Simulation summary

1. (101) surface of non-polar orthorhombic (Pbcn) ZrO2, bare, lowest termination found: r2SCAN+rVV10 (remark: not checked against measurements; the Pbcn crystal isn't quite a minimum) surface energy 1.72 J/m²
2. Pca2_1-phase HfO2(110), polar axis c, with water at a chemical potential of -1.0 eV from a free molecule's energy at 0 K, lowest termination found: r2SCAN+rVV10 (remark: this method missed its lab check) surface energy 1.00 J/m²
3. (110) surface of rutile (P42/mnm) TiO2, bare, lowest termination found: r2SCAN+rVV10 (remark: not checked against measurements) surface energy 0.89 J/m²
4. (-101) face of Hf0.5Zr0.5O2 in the monoclinic P21/c phase, with water at a chemical potential of -1.0 eV from a free molecule's energy at 0 K, lowest termination found: r2SCAN+rVV10 (remark: this method missed its lab check) surface energy 1.10 J/m²
5. (11-20) surface of α (corundum, R-3c) Al2O3, bare, lowest termination found: r2SCAN+rVV10 (remark: not checked against measurements) surface energy 2.53 J/m²